Calculated properties

AuInO₄Zn [R3m] was studied in PBE+D3, where its N(E) within ~0.2 eV of E_F equals 0.236 states/eV per atom. Within PW91, ScAu2 [I4/mmm] is found to have a N(E) within ~0.2 eV of E_F of 0.359 states/eV per atom and an average v_F of 5.753 10⁵ m/s.